harmonic transition-state theory on RPBE//rev-vdW-DF2 gives SiH2I2* dissociation to SiH2I* + I* on the (110) face of Si-terminated Mo3Si carrying 3.0 CO per nm² (1.35 nm² cell) (remark: an adsorbed state may be short-lived) a log10 of the backward rate constant in s⁻¹ (300 °C, per site at unit coverages) of 7.8.
PBEsol on HSE06 geometries gives B on Si's site next to N on O's site in Si2N2O in Cmc21 (charge +1, spin 1/2, about C1 symmetry, nucleus: Si with 4 N at 1.66 to 1.77 Å, 1.75 Å from the atom with the most spin) a net spin on the atom (in its Voronoi cell) of 0.004 electrons.